Simulation summary

Ti(CH3CH(CH3)O)N adsorbed on N/Ti-terminated TiN(100) by optB88-vdW//rev-vdW-DF2 (remark: the same calculation in rev-vdW-DF2 missed its lab check) → formation energy E_f with respect to solid titanium and gaseous CH4, H2O, NH3 and H2 0.31 eV